When cesium hydrogen sulfate (space group P2$_1$/c) is calculated with r2SCAN, the electronic dielectric constant is 2.27, the ε$_{ionic}$ is 3.73, the refractive index is 1.51, the optical birefringence is 0.034, the below-gap reflectance is 0.041 and the electronic contribution to the polarizability is 8.17 Å³ per formula unit.
When beta-VO(SO4) (space group Pnma) (at 300 K) is calculated with r²SCAN+U, the median mean free path of heat-carrying phonons is 13 nm, the median speed of heat-carrying phonons is 3.3 km s⁻¹ and the median lifetime of heat-carrying phonons is 3.6 ps.
We ran r2SCAN on Bi$_6$HfO$_8$(PO$_4$)$_2$ (space group C2) and found that its stiffness matrix element C$_{11}$ is 86.6 GPa, its stiffness matrix element C$_{12}$ is 24.8 GPa, its stiffness matrix element C$_{13}$ is 45.6 GPa, its stiffness matrix element C$_{22}$ is 159 GPa, its stiffness matrix element C$_{23}$ is 30.1 GPa and its stiffness matrix element C$_{33}$ is 129 GPa.
When holes in Bi$_2$ZnZrO$_6$ (space group R3) is calculated with r²SCAN + spin-orbit coupling, the Seebeck coefficient (1e+18 cm⁻³ doping, 300 K) is 769 uV/K, the Seebeck coefficient (1e+19 cm⁻³ doping, 300 K) is 570 uV/K, the Seebeck coefficient (1e+20 cm⁻³ doping, 300 K) is 373 uV/K and the Seebeck coefficient (1e+21 cm⁻³ doping, 300 K) is 180 uV/K.